DFT results

Formula	Symmetry	System	Method	Remark	Result
polar orthorhombic HfO₂	Pca2₁, orthorhombic	Ce replacing Hf (Ce_Hf)	DD-RSH-CAM	this charge state isn't settled	distance from the Ce atom to its nearest neighbour, O (charge -2) 2.23 Å; displacement of the Ce atom from the lattice site (charge -2) 0.10 Å
hexafluoroacetylacetone (enol) adsorbed on bare rutile TiO2(110)	-	coverage 0.87 per nm², intact	r2SCAN+rVV10	at best metastable, as a reacted form is lower in r2SCAN+rVV10	shortest bond from adsorbate F to surface Ti 2.35 Å; shortest bond from adsorbate O to surface Ti 1.85 Å; shortest bond from adsorbate C to surface O 1.43 Å; shortest hydrogen bond (O-H···O, from the adsorbate's H to the acceptor) 1.75 Å; largest change in C-C bond length on adsorption 0.140 Å; largest change in C-O bond length on adsorption 0.090 Å
Sc substituting for Al paired with an N vacancy at the 180° domain wall on (101̄0) in wurtzite AlN	-	the zigzag inversion boundary IDB*, charge +1, defect at (0.333, 0.667, 0) and (-0.333, 0.333, 0) of the non-polar parent's cell, one defect per 93 Å² of wall, wall moving held flat	PBEsol on r2SCAN+rVV10 geometries	not checked against measurements	barrier for the same area of wall without the defect 2.868 eV
gas-phase dissociative ionization e⁻ + MnMe(CO)2 → MnMe(CO)⁺ + CO + 2 e⁻	-	-	PBE0-D3(BJ)//ωB97X-D3(BJ)	not checked against measurements	thermochemical threshold energy at 0 K 7.28 eV
gas-phase reaction N2O → N2 + O	-	-	a collision-limit estimate on PBE0-D3(BJ) with Lindemann falloff	not checked against measurements; the products need a change of spin	log10 of an upper bound on the rate constant in s⁻¹ (300 °C, in 100 Pa of N2) -8.5
OH-terminated α-cristobalite SiO₂(101) bearing 4.9 single Si–OH groups per square nanometer	-	Ta atom (in C8H24N4Ta; bonded to 4 N, and to O of the surface) of the adsorbed product of the step O-H* + Ta(NMe2)5 → O-Ta(NMe2)4* + HNMe2, coverage 0.61 per nm²	r2SCAN ΔSCF on r2SCAN+rVV10 geometries	not checked against measurements; the product may have lower forms; less sure for a transition metal in a compound	core-level Ta 4f7/2 binding-energy shift (relative to Ta bonded to 5 N in gaseous Ta(NMe2)5) 0.91 eV; initial-state part of the Ta 4f7/2 shift (relative to Ta bonded to 5 N in gaseous Ta(NMe2)5) 1.33 eV; final-state (screening) part of the Ta 4f7/2 shift (relative to Ta bonded to 5 N in gaseous Ta(NMe2)5) -0.42 eV
amorphous Mo65C35	-	melt-quenched	r2SCAN on PBEsol geometries	some light atoms bonded to each other; a learned potential made the glass	rough share of the projected density of states at the Fermi level (on Mo) 95 %; rough share of the projected density of states at the Fermi level (on C) 5 %
low-density amorphous structure of InGaZnO₄ at 5.53 grams per cubic centimetre	-	O atom (bonded to 1 In and 2 Ga; 3.27 Å from the defect) at interstitial H (charge -1; as a hydroxyl; nearest metals Ga at 2.4 Å, Zn at 2.5 Å, In at 3.1 Å, Ga at 3.4 Å and Zn at 3.6 Å)	LAK on r2SCAN geometries	such values missed their lab check; a learned potential made the glass; metals trap two of the electrons, and in HSE06 such forms are almost never as stable as charge +1; includes a lasting rearrangement of the glass	quadrupole coupling C_Q of ¹⁷O 5.17 MHz